| formula | symmetry | system | theory | result |
|---|---|---|---|---|
| ordered Mg0.25Cd0.75O | Pmmm | +1.5% (001) biaxial strain | HSE06 | maximum first-shell Cd–neighbour separation r_max 2.423 Å; strain component in the direction normal to (001) -1.272 % |
| Cd5HgO6 | C2/m | +0.8% (001) biaxial strain | r2SCAN | maximum first-shell Cd–neighbour separation r_max 2.398 Å; strain component in the direction normal to (001) -0.897 % |
| Cd2PtSn | Cmc21 | +0.5% uniaxial deformation along [001] | r2SCAN | maximum first-shell Cd–neighbour separation r_max 3.568 Å; mean ε_trans -0.197 % |
| Cd4ZnSTeSe3 | C2 | +0.8% uniaxial strain along [010] | r2SCAN | maximum first-shell Cd–neighbour separation r_max 2.797 Å; mean ε_trans -0.328 % |